DFT results

We ran AK13 on Li2In2Se3Te [C2] and found that its mean electronic relative permittivity is 4.914 and its long-wavelength refractive index (mean over directions) is 2.217.